formula; symmetry; system; functional; remark; result
Cu₂In₂Te₃S; C2; -; DFT-PBEsol; -; lowest zone-centre optic mode frequency (negative when imaginary) 52.25 cm⁻¹
AuAg₄; Immm; -; DFT-HSE06; -; lowest zone-centre optic mode frequency (negative when imaginary) 48.87 cm⁻¹
ZrInSi₂; P4/mmm; -; PET-OMAD-S (machine-learned potential); -; lowest zone-centre optic mode frequency (negative when imaginary) 86.89 cm⁻¹
Zn₂Sn₂SSe₂Te; Pmm2; -; DFT-r2SCAN; -; lowest zone-centre optic mode frequency (negative when imaginary) -116.2 cm⁻¹
CoAg₅; P4/mmm; -; DFT-r2SCAN; -; lowest zone-centre optic mode frequency (negative when imaginary) 54.35 cm⁻¹
Fe3Co4Ge; P4/mmm; at 4 GPa; DFT-HSE06; -; lowest zone-centre optic mode frequency (negative when imaginary) 173.1 cm⁻¹
RbAcSe₂; P6₃/mmc; at the lattice parameters of RbAcTe₂; DFT-r2SCAN; -; "lowest zone-centre optic mode frequency (negative when imaginary) 12.62 cm⁻¹; ε∞ (isotropic average) 4.114; orientationally averaged refractive index in the long-wavelength limit 2.028; birefringence (ne − no) -0.241"
CuNiGe₄; R3̄m; -; HISS; doubtful: it relaxed to a cell whose proportions differ from the given one's by over 8%; lowest zone-centre optic mode frequency (negative when imaginary) 73.30 cm⁻¹
Ru2AlCu; R-3m; -; DFT-PBEsol; -; lowest zone-centre optic mode frequency (negative when imaginary) 81.77 cm⁻¹
NiCuAl₂; R3m; -; PET-OMat-S (machine-learned potential); -; lowest zone-centre optic mode frequency (negative when imaginary) 91.33 cm⁻¹
TiMo₂Al; F4̄3m; -; DFT-PBEsol; -; "lowest zone-centre optic mode frequency (negative when imaginary) 155.2 cm⁻¹; total EPC strength λ 0.765; mean free path of electrons at 300 K 1.752 nm"
Mg₂Al₂S₂Se₃; P3̄m1; -; PET-OMAD-S+D3(BJ) (machine-learned potential); -; lowest zone-centre optic mode frequency (negative when imaginary) 37.08 cm⁻¹
Mn₄Pd₃Fe; P4/mmm; -; PET-OMat-S (machine-learned potential); -; lowest zone-centre optic mode frequency (negative when imaginary) 71.14 cm⁻¹
SeO₂; Fdd2; -; SOGGA; -; lowest zone-centre optic mode frequency (negative when imaginary) 60.70 cm⁻¹
CaInSnH; P3m1; -; DFT-PBEsol; -; lowest zone-centre optic mode frequency (negative when imaginary) 105.1 cm⁻¹
Sc₃As₂Se; Immm; -; DFT-PBEsol; -; lowest zone-centre optic mode frequency (negative when imaginary) 106.6 cm⁻¹
LiYOS; P4/nmm; -; DFT-PBEsol; -; "lowest zone-centre optic mode frequency (negative when imaginary) 71.57 cm⁻¹; ε∞ (isotropic average) 5.205; average κL at 300 K 9.849 W/m-K; κph(300 K) perpendicular to the c axis 12.86 W/m-K; directionally averaged lattice thermal conductivity at 300 K without isotope scattering 10.10 W/m-K; orientationally averaged refractive index in the long-wavelength limit 2.281"
HfTiSi; Ima2; -; DFT-PBEsol; -; "lowest zone-centre optic mode frequency (negative when imaginary) 119.0 cm⁻¹; total EPC strength λ 0.257; mean free path of electrons at 300 K 7.904 nm"
Mo₃S₃Se₂Te; P3m1; ε_[11̄00] = -0.8%, uniaxial; rVV10; -; lowest zone-centre optic mode frequency (negative when imaginary) 19.57 cm⁻¹
Ac2O3; P-3m1; at 4 GPa; DFT-PBEsol; -; lowest zone-centre optic mode frequency (negative when imaginary) 84.89 cm⁻¹
RbK3N4F2; Cm; at 10 GPa; DFT-PBEsol; -; lowest zone-centre optic mode frequency (negative when imaginary) 80.41 cm⁻¹
In₃AlAs₂Sb₂; Cmm2; ε_[010] = -1%, uniaxial; DFT-PBEsol; -; lowest zone-centre optic mode frequency (negative when imaginary) 39.91 cm⁻¹
ZrMoSi2; P21/m; -; DFT-HSE06; -; lowest zone-centre optic mode frequency (negative when imaginary) 138.9 cm⁻¹
MgCd₃SeTe₃; Pm; at the lattice parameters of MgCd₃STe₃; DFT-PBEsol; -; lowest zone-centre optic mode frequency (negative when imaginary) 23.55 cm⁻¹
PdCu₄Sn; F4̄3m; -; DFT-PBEsol; -; "lowest zone-centre optic mode frequency (negative when imaginary) 61.55 cm⁻¹; total EPC strength λ 0.556; mean free path of electrons at 300 K 5.314 nm"
YNiRh; P6̄m2; -; HISS; -; lowest zone-centre optic mode frequency (negative when imaginary) 125.0 cm⁻¹
TaTi₅C₃; P31m; -; DFT-r2SCAN; -; lowest zone-centre optic mode frequency (negative when imaginary) 165.8 cm⁻¹
FeAsSe; P2₁/c; -; DFT-PBEsol; -; lowest zone-centre optic mode frequency (negative when imaginary) 117.8 cm⁻¹
Al₅P₃Sb₂; R3m; -; DFT-r2SCAN; -; lowest zone-centre optic mode frequency (negative when imaginary) 45.11 cm⁻¹
TiZr₂Ru; I4/mmm; -; DFT-PBEsol; -; "lowest zone-centre optic mode frequency (negative when imaginary) 115.5 cm⁻¹; ρph(300 K) in the ab plane 24.29 μΩ cm; phonon-limited resistivity along the c axis at 300 K 46.15 μΩ cm; total EPC strength λ 0.511; mean free path of electrons at 300 K 3.894 nm"
BaAg₂Se₂; P3̄m1; at the lattice parameters of SrAg₂Se₂; DFT-HSE06; -; lowest zone-centre optic mode frequency (negative when imaginary) 50.60 cm⁻¹
L12 TiPt₃; Pm3̄m; ε_[111] = -2%, uniaxial; DFT-PBEsol; -; lowest zone-centre optic mode frequency (negative when imaginary) 101.8 cm⁻¹